At the r²SCAN level, N on O's site next to interstitial H in α-quartz GeO2 in P3121 (charge 0) shows a Bader charge of Ge (mean over 2 atoms 2.0 Å from the defect's centre) of 2.44 e, a Bader charge of O (mean over 2 atoms 2.7 Å from the defect's centre) of -1.27 e, a Bader charge of O (one atom 2.9 Å from the defect's centre) of -1.27 e, a Bader charge of O (one atom 3.0 Å from the defect's centre) of -1.26 e, a Bader charge of O (mean over 2 atoms 3.1 Å from the defect's centre) of -1.26 e and a Bader charge of O (mean over 3 atoms 3.2 Å from the defect's centre) of -1.26 e.
At the r²SCAN level, Ge_W substitutional defect in amorphous Ni55W45 (site average) (remark: a learned potential made the glass) shows a Bader charge of Ge of -0.24 e, a Bader volume of Ge of 14.2 Å³, a magnetic moment of Ge of 0 μB and a distance from Ge to its nearest atom of 2.37 Å.
According to r²SCAN, a germanium-on-molybdenum substitution (GeMo) in Mo3Si in Pm-3n, no. 223 has a Bader charge of Ge of -0.12 e, a magnetic moment of Ge of 0 μB, a relaxation volume of 1.4 Å³, a shortest Ge-Mo distance of 2.40 Å and a shortest Ge-Si distance of 2.74 Å.
According to r²SCAN on r²SCAN+rVV10 geometries, a surface Ge atom (bonded to H and 2 Ge, and to F of the adsorbate; 0.1 Å above the adsorbate-free surface's top heavy atom; one of 2 alike) beside reacted XeF2 (split into Xe (with no bond to the surface) and 2 × F (on Ge)) on Ge(100)-(2×1) with the dangling bond of every dimer atom saturated by one H (surface coverage 0.78 nm⁻²) (remark: other products may be lower) has a Bader charge of Ge (ground state) of 0.97 e, a Bader charge of Ge (with the core hole, counting its charge) of 0.83 e and a range of the initial-state Ge 3d5/2 shifts over the like atoms (highest less lowest) of 0.20 eV.